ReSTe (space group F-43m), (001)-oriented surface, film thickness 10.2 Å; PET-MAD-S 1.6 (machine-learned potential); surface formation energy: 0.6 J m-2
L10 NiFe (space group P4/mmm), (110)-oriented surface, film thickness 7.1 Å; PBE; mean density of states in a window of roughly ±0.2 eV centred on E_F: 1.118 states/eV per atom; maximum local spin moment: 2.930 μ_B
Hf3ZrCN (space group Amm2); PET-OMat-S (machine-learned potential); ΔH_f: -1.0 eV atom⁻¹
Nb2C (space group P-3m1), point defect P_C, on 1 of 9 sublattice sites; PBEsol; mean density of states in a window of roughly ±0.4 eV centred on E_F: 0.526 states/eV per atom
OsRuAl4 (space group C2/m), point defect v_Al[0] (next to 9 Al, 3 Os and 2 Ru), 36 atoms per supercell, pure elements as reference; PBE (remark: doubtful: it includes the strain energy of another functional's geometry); defect formation enthalpy ΔH_f: 2.8 eV
Hf2Ti2NbN5 (space group R3m), point defect v_N[0] (site 1 of 5), cell size N_atoms = 40; PBEsol; mean density of states in a window of roughly ±0.4 eV centred on E_F: 0.371 states/eV per atom
MgZn2Te3, (100) film, slab thickness ca. 11 Å, Miller indices {110} in the underlying cubic lattice, S substitution at the outermost Te positions; r2SCAN+D3(BJ); ionization potential (IP): 5.6 eV
TiO2 (space group P63/mmc); PBE; calculated band gap E_g: 3.4 eV [experimental value: TiO2 (anatase, I41/amd): band gap 3.2 eV]
Sn2S3Se (space group P3m1); LDA; calculated largest gap near E_F: 0.485 eV; calculated energy of the lowest unoccupied state relative to the highest occupied state: 0.485 eV
4H-SnS2; PBE+D3(BJ); unit-cell parameter a: 3.667 Å; lattice constant c: 11.61 Å; calculated density: 4.492 g/cm³; mean nearest-neighbour distance: 2.582 Å; average layer-to-layer distance: 5.804 Å [experimental value: a = 3.645 Å (4H); SnS2 (hexagonal, P-3m1): density 4.51 g/cm³]
WMoS3Se (space group Pm), sheet, 2 ML; optB86b-vdW (remark: doubtful); electron band mass: 0.52 mₑ
In2Ga2P3As (space group Cm); MACE-MPA-0+D3(BJ) (machine-learned potential); atomic volume: 24 Å³/atom